Computed values

compound	symmetry	case	method	remark	N↑ − N↓ summed over all Hf atoms [electrons]	N↑ − N↓ summed over all O atoms [electrons]	N↑ − N↓ summed over all Zr atoms [electrons]
HfO2	Pca2_1	nearest-neighbor O_i–Zr_Hf pair, spin-1/2 center with charge +1 and roughly C1 symmetry	r²SCAN on HSE06 geometries	this charge is never the stable one; the electron may be partly the host's own	-0.01	1.01	-0.01